First-principles data

| Crystal | Space group | Case | Method | Remark | Initial-state N 1s core-level shift (CLS) in binding energy vs. pristine bulk, mean over 2 atoms 3.3 Å from the defect centre [eV] |
|---|---|---|---|---|---|
| wurtzite AlN | P63mc | Sc on Al's site next to interstitial H, charge +1 | r2SCAN | such values missed their lab check | 0.62 |